- tetragonal zinc orthotitanate, Zn-site Co (6-fold site), 1 in 8: AK13 net spin moment of the cell 3 μB, largest spin moment on one atom 2.676 μB
- tantalum molybdenum aluminum nitride (Ta2MoAlN2) (space group P21/m, #11), Ta-site Zr (site 1 of 2), 1 in 8: r²SCAN density of states within about 0.4 eV of the Fermi level 0.337 states/eV per atom